Formula  Symmetry  System  Method  Mean specific surface energy [J/m^2]  Directionally averaged mean tensile surface stress f [N/m]
YMgGa  No. 189  (10-10)-oriented surface, YMgGa-terminated, with Mg beneath and, on the other side, Mg-terminated, with Ga beneath  r2SCAN  1.38  0.5